First-principles data

compound, symmetry, system, method, result, experiment
ThPtSi, I41md, -, r2SCAN, phonon-limited resistivity at 300 K along the best direction 87.12 μΩ cm, -
K2PdP2, P21/m, no spin, r2SCAN+rVV10, density 3.24 g/cm³; cohesive energy 3.12 eV/atom, "K2PdP2 (K2PdAs2 type, Cmcm): density 3.142 g/cm³ (X-ray)"
Mg2IrH6, Fm-3m, -, linear response in r2SCAN, electron-phonon coupling λ 2.50, -
LiAgB2, R3m, -, "phonons alone in PBEsol, at 300 K", mean free path of electrons at 300 K 10.3 nm, -